Calculated properties

With RPBE, we obtain for tetragonal Na2K2H3Cl [I4/mmm] (remark: doubtful: the cell and its end members may not have kept one structure) a mixing energy relative to NaKCl2 and NaKH2 in the P4/mmm structure of 38.82 meV/atom.